DFT results

| Formula | Symmetry | System | observed | Method | Calculated band gap [eV] |
|---|---|---|---|---|---|
| C15 ZrFe2 | Fd-3m | -2.25% uniaxial strain along [110], other dimensions held | - | DFT (PBEsol) | 0.0 |
| Ga2Al2AsSb3 | R3m | -2.25% uniaxial strain along [0001] | - | B3LYP | 1.3 |
| orthorhombic HgPNI2 | Amm2 | P = 4 GPa | - | HSE06@PBE | 1.4 |
| Zn2SeTe | P3m1 | - | ZnSe0.5Te0.5 (alloy, F-43m): band gap 2.12 eV | B3PW91 | 1.7 |